Calculations on LaGeSi in I41md with DFT (r2SCAN) yield a formation energy from the elements of -0.7 eV atom⁻¹. With hybrid DFT (HSE06), we obtain for Li<sub>2</sub>BeSbH in P3m1 a formation energy from the elements of -0.3 eV atom⁻¹. With DFT (r2SCAN), we obtain for Sr2CdZnO4 in Cm a formation energy from the elements of -2.2 eV atom⁻¹. With DFT (r2SCAN), we obtain for PuB6 in Pm-3m a formation energy from the elements of -0.5 eV atom⁻¹. Calculations on Sr<sub>2</sub>SnS<sub>3</sub>F<sub>2</sub> in Pnma with DFT (r2SCAN) yield a formation energy from the elements of -2.4 eV atom⁻¹. With DFT (r2SCAN), we obtain for Li<sub>2</sub>IrF in R-3m a formation energy from the elements of -1.5 eV atom⁻¹. With DFT (r2SCAN), we obtain for Pr<sub>2</sub>Ni<sub>5</sub>B<sub>4</sub> in C2/m a formation energy from the elements of -0.5 eV atom⁻¹. Calculations on TiRuIrIn in R-3m with DFT (r2SCAN) yield a formation energy from the elements of -0.6 eV atom⁻¹. Calculations on ordered Zr<sub>0.5</sub>Ti<sub>0.5</sub>Se<sub>2</sub> in P2/c with r2SCAN+rVV10 yield a formation energy from the elements of -1.4 eV atom⁻¹. Calculations on Na<sub>4</sub>SrBi<sub>2</sub> in R-3m with r2SCAN+rVV10 yield a formation energy from the elements of -0.7 eV atom⁻¹. Calculations on SrCaLaH<sub>7</sub> in P3m1 with DFT (r2SCAN) yield a formation energy from the elements of -0.7 eV atom⁻¹. Calculations on ordered Sc<sub>0.5</sub>Al<sub>0.5</sub>N in R3m with r2SCAN+rVV10 yield a formation energy from the elements of -1.6 eV atom⁻¹. With r2SCAN+rVV10, we obtain for cubic K<sub>2</sub>TeBr<sub>6</sub> a formation energy from the elements of -1.1 eV atom⁻¹. With DFT (r2SCAN), we obtain for LiCuGa in P6<sub>3</sub>/mmc a formation energy from the elements of -0.2 eV atom⁻¹. With DFT (r2SCAN), we obtain for Rb2ZnTiO4 in Pc a formation energy from the elements of -2.4 eV atom⁻¹. Calculations on KLiBaH<sub>4</sub> in I4mm with rev-vdW-DF2 yield a formation energy from the elements of -0.5 eV atom⁻¹. Calculations on KNiIO<sub>6</sub> in P312 with r2SCAN+U yield a formation energy from the elements of -0.9 eV atom⁻¹. With rev-vdW-DF2, we obtain for PdBr<sub>4</sub> in P2/c a formation energy from the elements of -0.2 eV atom⁻¹. Calculations on Hf<sub>4</sub>ZnP in I422 with DFT (r2SCAN) yield a formation energy from the elements of -0.7 eV atom⁻¹. With DFT-PBE, we obtain for Sc2NiRh in Fm-3m a formation energy from the elements of -0.7 eV atom⁻¹. Calculations on SrMgBiSb in P4/nmm with r2SCAN+rVV10 yield a formation energy from the elements of -0.8 eV atom⁻¹. With HSE06+D3, we obtain for ordered SnSe<sub>0.5</sub>S<sub>0.5</sub> in Pmc2<sub>1</sub> a formation energy from the elements of -0.5 eV atom⁻¹. With DFT-PBE, we obtain for CsAsI<sub>4</sub> in Cmcm a formation energy from the elements of -0.6 eV atom⁻¹. Calculations on RbC<sub>4</sub>H in R-3m with r2SCAN+rVV10 yield a formation energy from the elements of 0.0 eV atom⁻¹.